Computed values

We ran HSE06 on Cu1 S1 Sc1 Se1 [P3m1, No. 156] and found that its theoretical min. direct gap is 2.33 eV.
We ran r2SCAN+rVV10 on Pb2Ti3O8 [C2/m] and found that its total magnetic moment per atom is 0.00 μB per atom.
Experiment gives As4S4 (realgar, P21/c) a band gap of 2.5 eV. We ran HSE06+D3 on beta-arsenic(II) sulfide and found that its theoretical band gap Eg is 2.15 eV.
As measured, CaSO4 (anhydrite, Cmcm) has a bulk modulus of 54.9 GPa (single crystal, 298 K, adiabatic). We ran r2SCAN on calcium sulphate [Pnma, No. 62] and found that its bulk modulus B0 is 37 GPa.
When Co1 Ge1 Mn2 [I4̄m2, No. 119] is calculated with r2SCAN, the bulk modulus B0 is 126 GPa.
We ran r2SCAN on Al1 Ir2 O6 [P321, No. 150] (remark: the magnetic order is undecided) and found that its total magnetic moment per atom is 0.18 μB per atom.
We ran r2SCAN on Co15 Mn2 Pr2 [R3̄m, No. 166] and found that its ρ is 8.37 g/cm³, its energy relative to competing phases is 23 meV atom⁻¹ and its total density of states (TDOS) at EF is 0.59 per eV per atom.
When O5 Si1 V2 [I4₁/amd, No. 141] is calculated with HSE06, the theoretical band gap Eg is 2.99 eV.
When MoS2 (P63/mmc) is measured, the Young's modulus is 200 GPa (bulk, approximate). We ran r2SCAN+rVV10 on 2H-MoS2 [P63/mmc] and found that its shear modulus is 40 GPa and its elastic modulus is 97 GPa.
When LaRuSi [P4/nmm] is calculated with r2SCAN, the formation energy per atom is -0.85 eV atom⁻¹.
We ran anisotropic Eliashberg theory in r2SCAN on h-TiAl₂ and found that its anisotropic Eliashberg Tc (r2SCAN) is 0.0 K.
When a monocalcium aluminate-II(100) slab is calculated with r2SCAN, the IP is 5.02 eV.
When Cu5FeO8 [P-1] is calculated with r2SCAN+U (remark: the magnetic order is undecided), the total magnetic moment per atom is 0.21 μB per atom.
When ZnTiO3 (R-3) is measured, the band gap is 3.06 eV. We ran HSE06 on hexagonal zinc metatitanate and found that its theoretical min. direct gap is 4.79 eV.
In the lab, AgInS2 (I-42d) shows a band gap of 1.9 eV (chalcopyrite) and a density of 5 g/cm³ (chalcopyrite, X-ray). When tetragonal AIS is calculated with HSE06, the theoretical min. direct gap is 1.52 eV, the ρ is 4.80 g/cm³ and the energy relative to competing phases is -63 meV atom⁻¹.
When phi-Mn₃Al₁₀ (spin-paired calculation) is calculated with r2SCAN, the volume per atom is 14.2 Å3/atom.